| Compound | Symmetry | Case | Functional | Remark | Result | experiment |
|---|---|---|---|---|---|---|
| IrPd3 | P2_1/m | (010) surface, film 3.9 angstroms in thickness | DFT (LDA) | - | N(E) within ~0.2 eV of E_F 1.549 states/eV per atom | - |
| TaNiAl2 | I-4m2 | - | DFT-PBE | - | N(E) within ~0.2 eV of E_F 0.783 states/eV per atom; ⟨v_F⟩ 3.232 10⁵ m/s | - |
| elemental silver | - | (0001)-cut slab, approximately 14 Å thick, with Cu on the outermost Ag sites | PBE+rVV10L | - | N(E) within ~0.2 eV of E_F 0.322 states/eV per atom | - |
| zirconium mononitride | - | (10-10)-cut slab, approximately 11 Å thick, with As on the outermost N sites | DFT-r2SCAN | doubtful | N(E) within ~0.2 eV of E_F 0.337 states/eV per atom | - |
| TiNbRuAl2 | I4mm | (110) surface, film 4.3 angstroms in thickness | DFT (LDA) | - | N(E) within ~0.2 eV of E_F 0.588 states/eV per atom | - |
| rock salt titanium monocarbide | Fm-3m | (001) surface, film 13.0 angstroms in thickness | DFT-PBEsol | - | N(E) within ~0.2 eV of E_F 0.147 states/eV per atom | - |
| NbMoS4 | C2/m | isolated sheet, 2 layers thick | PBE+D3(BJ) | - | N(E) within ~0.2 eV of E_F 0.488 states/eV per atom | - |
| CoNiAl2 | P4/mmm | (110) surface, film 8.0 angstroms in thickness | DFT-PBEsol | - | N(E) within ~0.2 eV of E_F 0.632 states/eV per atom | - |
| MoGe | P6/mmm | (10-10) surface, film 6.2 angstroms in thickness | revPBE | - | N(E) within ~0.2 eV of E_F 0.760 states/eV per atom | - |
| dhcp Co | P63/mmc | - | WC | - | N(E) within ~0.2 eV of E_F 0.901 states/eV per atom; DOS spin polarization near E_F -64.00 %; maximum site-projected spin moment 1.653 μ_B | Co (phase not stated): ordered moment = 1.71 μB (for Co, net of 3d and 4s parts, neutron diffraction) |
| orthorhombic nickel germanide | Pnma | (001) surface, film 8.6 angstroms in thickness | DFT-PBE | - | N(E) within ~0.2 eV of E_F 0.482 states/eV per atom | - |
| RhAuPb4 | I422 | - | DFT (LDA) | - | N(E) within ~0.2 eV of E_F 0.515 states/eV per atom | - |